Calculations on the product complex of the gas-phase protolysis Zr(N(CH3)2)4 + HCl → Zr(N(CH3)2)3Cl + HN(CH3)2 (in the singlet electronic state) with ωB97M-V//ωB97X-D3(BJ) (remark: not checked against measurements) yield an enthalpy at 298 K relative to the separated reactants of -184.7 kJ/mol.
With PW6B95-D3(BJ)//ωB97X-D3(BJ), we obtain for the pre-reaction complex of the gas-phase protolysis AlH(CH3)2 + CH3CH2OH → Al(CH3CH2O)(CH3)2 + H2 (in the singlet electronic state) (remark: not checked against measurements) an enthalpy at 298 K relative to the separated reactants of -84.5 kJ/mol.
With ωB97M-V//ωB97X-D3(BJ), we obtain for the pre-reaction complex of the gas-phase oxidative addition RuCl2(CO)2 + HI → RuHCl2I(CO)2 (in the singlet electronic state) (remark: not checked against measurements) an enthalpy at 298 K relative to the separated reactants of -69.5 kJ/mol.
With ωB97M-V//ωB97X-D3(BJ), we obtain for the product complex of the gas-phase reaction Hf(N(CH3)2)3Cp + SiH(NH2)3 → HfH(N(CH3)2)3 + Si(NH2)3(cyclo[CHCHCHCHCH]) (singlet; second reactant: a molecular model of a hydride on nitride; surface modeled: silicon nitride) (remark: not checked against measurements) an enthalpy at 298 K relative to the separated reactants of 60.2 kJ/mol.
Calculations on the reactant complex of the gas-phase protolysis WBr5 + CH3CH(CH3)OH → W(CH3CH(CH3)O)Br4 + HBr (doublet) with r2SCAN-D4//ωB97X-D3(BJ) (remark: not checked against measurements; strong spin-orbit coupling is left out) yield an enthalpy at 298 K relative to the separated reactants of -78.7 kJ/mol.
With ωB97M-V//ωB97X-D3(BJ), we obtain for the product complex of the gas-phase protolysis WH2Cp2 + PH3 → WH2(PH2)Cp + CpH (in the singlet electronic state) (remark: not checked against measurements) an enthalpy at 298 K relative to the separated reactants of 40.5 kJ/mol.
With ωB97M-V//ωB97X-D3(BJ), we obtain for the pre-reaction minimum on the gas-phase Sc(N(CH3)2)3 + O → Sc(CH3NCH2)(N(CH3)2)2 + OH abstraction pathway (triplet electronic state) (remark: not checked against measurements) an enthalpy at 298 K relative to the separated reactants of -228.2 kJ/mol.
With PW6B95-D3(BJ)//ωB97X-D3(BJ), we obtain for the pre-reaction complex of the gas-phase ligand exchange YCl3 + SiH2Cl2 → YHCl2 + SiHCl3 (in the singlet electronic state) (remark: not checked against measurements) an enthalpy at 298 K relative to the separated reactants of -64.8 kJ/mol.
Calculations on the reactant complex of the gas-phase protolysis Al(CH3CH(CH3)O)(CH3)(NH2) + NH3 → Al(CH3CH(CH3)O)(NH2)2 + CH4 (in the singlet electronic state) with r2SCAN-D4//ωB97X-D3(BJ) (remark: not checked against measurements) yield an enthalpy at 298 K relative to the separated reactants of -96.6 kJ/mol.